{"compound": "ordered Hf0.5Zr0.5O2", "space_group": "No. 65", "system": "point defect C_i", "method": "G0W0 from r2SCAN + r2SCAN relaxation energies", "remark": "a lower state may be missing; the host's gap may be too narrow; not converged with the cell's size; not checked against measurements", "transition level above valence band (+2/0) [eV]": 3.41, "transition level above valence band (0/-2) [eV]": 3.47}
{"compound": "free-standing 1T-ZrSe2 monolayer with an Zr interstitial inside the layer", "method": "rev-vdW-DF2", "remark": "a shallow level, mostly set by the cell's size; depends on the cell's size; such values missed their lab check", "transition level above valence band (+2/+1) [eV]": 0.07, "transition level below conduction band (+2/+1) [eV]": 0.39, "transition level relative to the vacuum level (+2/+1) [eV]": -5.69}
{"compound": "Si", "system": "V_Si–Cl_i complex, total magnetic moment 1 μB for q = +2 and 0 μB for q = +1", "method": "DFT (r2SCAN)", "remark": "may be a broken-symmetry spin state; one charge would lose its carrier to a band; this method missed its lab check", "transition level above valence band (+2/+1) [eV]": -0.06, "transition level below conduction band (+2/+1) [eV]": 0.84}
{"compound": "3R-MoS2", "space_group": "R3m", "system": "Na on Mo's site", "method": "r2SCAN+rVV10 with HSE06 band edges", "remark": "a charge may not be stable; an unsure finite-size correction", "transition level above valence band (-2/-3) [eV]": 1.36, "transition level below conduction band (-2/-3) [eV]": 0.07}
{"compound": "ZnO", "system": "V_O–H_i complex, N↑ − N↓ equivalent to 0 μB at q = +3 and 1 μB at q = +2, higher-lying local minimum at q = +2", "method": "HISS", "remark": "one charge is never the lowest (negative U); the pair isn't bound at some charges; this method missed its lab check", "transition level above valence band (+3/+2) [eV]": 2.45, "transition level below conduction band (+3/+2) [eV]": 1.01}
{"compound": "zinc-blende Si0.5Ge0.5", "system": "B_Ge–V_Si complex, atomically ordered alloy, net magnetization 1 μB/cell (q = 0), 2 μB/cell (q = -1)", "method": "hybrid DFT (HSE06)", "remark": "the spin is unsure", "transition level above valence band (0/-1) [eV]": 0.43, "transition level below conduction band (0/-1) [eV]": 0.66}
{"compound": "α-quartz SiO2", "system": "point defect H_i, total magnetic moment 0 μB for q = +1 and 1 μB for q = 0", "method": "HISS", "remark": "one charge is never the lowest (negative U); this method missed its lab check", "transition level above valence band (+1/0) [eV]": 6.27, "transition level below conduction band (+1/0) [eV]": 2.71}
{"compound": "tetragonal ZrO2", "system": "point defect Fe_i", "method": "G0W0 from r2SCAN + r2SCAN relaxation energies", "remark": "a lower state may be missing; less sure for a partly filled d or f shell; the host's gap may be too narrow; not converged with the cell's size; not checked against measurements", "transition level above valence band (+3/+2) [eV]": 2.69}
{"compound": "GaN", "system": "point defect W_i", "method": "r2SCAN with HSE06 band edges", "remark": "a lower state may be missing; spin-orbit coupling matters here, and is left out; less sure for a partly filled d or f shell; an unsure finite-size correction; a charge may not be stable; the host's gap may be too narrow", "transition level above valence band (+4/+3) [eV]": 1.22, "transition level below conduction band (+4/+3) [eV]": 1.99, "transition level above valence band (+3/+2) [eV]": 1.41, "transition level below conduction band (+3/+2) [eV]": 1.80}
{"compound": "YAl3N4", "space_group": "Cm", "system": "W on Y's site, an ordered alloy", "method": "DD-RSH-CAM", "remark": "spin-orbit coupling matters here, and is left out; less sure for a partly filled d or f shell", "transition level above valence band (+3/+2) [eV]": 2.02, "transition level below conduction band (+3/+2) [eV]": 2.25, "transition level above valence band (+2/+1) [eV]": 2.66, "transition level below conduction band (+2/+1) [eV]": 1.61, "transition level above valence band (+1/0) [eV]": 3.43, "transition level below conduction band (+1/0) [eV]": 0.84}
{"compound": "Hf adatom defect in free-standing monolayer WS2 (2H phase)", "method": "rev-vdW-DF2", "remark": "such values missed their lab check", "transition level above valence band (+2/+1) [eV]": -0.51, "transition level below conduction band (+2/+1) [eV]": 2.37, "transition level relative to the vacuum level (+2/+1) [eV]": -6.44}
{"compound": "C", "space_group": "No. 227", "system": "point defect Ca_C", "method": "G0W0 from r2SCAN + r2SCAN relaxation energies", "remark": "the host's gap may be too narrow; a doubtful quasiparticle; not converged with the cell's size; not checked against measurements", "transition level above valence band (+1/0) [eV]": 2.06}
{"compound": "rhombohedral AlF3", "system": "point defect Mg_Al", "method": "r2SCAN with HSE06 band edges + a polaron self-interaction correction", "remark": "the host's gap may be too narrow; this method missed its lab check", "transition level above valence band (0/-1) [eV]": 3.17, "transition level below conduction band (0/-1) [eV]": 7.35}
{"compound": "alpha-Ga2O3", "space_group": "R-3c", "system": "interstitial Cl", "method": "DD-RSH-CAM", "remark": "a lower state may be missing; an unsure finite-size correction; the host's gap may be too wide; this method missed its lab check", "transition level above valence band (+5/+1) [eV]": 2.26, "transition level below conduction band (+5/+1) [eV]": 3.64}
{"compound": "beta-Si3N4", "space_group": "No. 176", "system": "point defect H_N, Wyckoff 2c, CN = 3 (Si), d_avg = 1.73 Å", "method": "DD-RSH-CAM", "transition level above valence band (+2/0) [eV]": 2.75, "transition level below conduction band (+2/0) [eV]": 4.13, "transition level above valence band (0/-2) [eV]": 5.13, "transition level below conduction band (0/-2) [eV]": 1.75}
{"compound": "single N-for-O substitution in an amorphous oxide with cation composition In:Ga:Zn = 3:2:1", "system": "host O site with Ga/Zn/Zn/In neighbours originally at 1.87/2.04/2.09/2.10 Å", "method": "DFT (r2SCAN)", "remark": "a learned potential made the glass; not checked against measurements, and a related check on crystals missed; one site in one model; includes a lasting rearrangement of the glass", "transition level above valence band (+1/-1) [eV]": 0.51}
{"compound": "Ge", "system": "point defect Mg_Ge", "method": "r2SCAN with HSE06 band edges", "remark": "an unsure finite-size correction; spin-orbit coupling matters here, and is left out; may be too deep; a charge may not be stable; only probably shallow; this method missed its lab check", "transition level above valence band (0/-1) [eV]": 0.14, "transition level below conduction band (0/-1) [eV]": 0.62, "experiment": "Ge (Fd-3m): defect level above the valence band 35.83 meV, or 0.03583 eV (for Mg, neutral acceptor, ground state, derived from excitation line positions, infrared excitation spectrum)"}
{"compound": "ferroelectric orthorhombic HfO2", "system": "point defect N_i", "method": "r2SCAN with HSE06 band edges", "remark": "a lower state may be missing; a charge may not be stable; the host's gap may be too narrow", "transition level above valence band (+3/+2) [eV]": 1.19, "transition level below conduction band (+3/+2) [eV]": 4.89, "transition level above valence band (+2/+1) [eV]": 1.29, "transition level below conduction band (+2/+1) [eV]": 4.79}
{"compound": "rhombohedral LaAlO3", "system": "point defect Cu_Al, most stable geometry for each charge state", "method": "DD-r2SCAN", "remark": "not checked against measurements", "transition level above valence band (0/-1) [eV]": 2.53}
{"compound": "Al7BN8", "space_group": "Cm", "system": "Be on B's site, an ordered alloy", "method": "hybrid DFT (HSE06)", "remark": "the host's gap may be too narrow; not checked against measurements", "transition level above valence band (0/-1) [eV]": 0.77, "transition level below conduction band (0/-1) [eV]": 4.29}
{"compound": "Bi adatom defect in free-standing monolayer MoSe2 (2H phase)", "method": "dielectric-dependent range-separated hybrid r2SCAN", "remark": "such values missed their lab check", "transition level above valence band (+1/0) [eV]": 0.67, "transition level below conduction band (+1/0) [eV]": 1.76, "transition level relative to the vacuum level (+1/0) [eV]": -5.31}
{"compound": "an adatom of Mg on free-standing monolayer 2H-WSe2", "method": "rev-vdW-DF2", "remark": "such values missed their lab check", "transition level above valence band (+1/0) [eV]": 0.30, "transition level below conduction band (+1/0) [eV]": 1.30, "transition level relative to the vacuum level (+1/0) [eV]": -5.02}
{"compound": "an extra Mo atom in hydrogenated amorphous silicon carbonitride (SiCN:H) with 39% H", "system": "mean over cells' lowest sites", "method": "DFT (r2SCAN)", "remark": "not checked against measurements; the glass is a bond-switching model", "transition level above valence band (+2/+1) [eV]": 0.48, "transition level above valence band (+1/0) [eV]": 1.16}
{"compound": "an extra Cu atom in amorphous Ge2As3Se5", "system": "mean over cells' lowest sites", "method": "r2SCAN+rVV10 on r2SCAN geometries", "remark": "not checked against measurements; a learned potential made the glass; the guest binds to a flaw of the glass in some cells; charge or spin leaves the guest in some cells; inside a band", "transition level above valence band (+2/+1) [eV]": -0.27}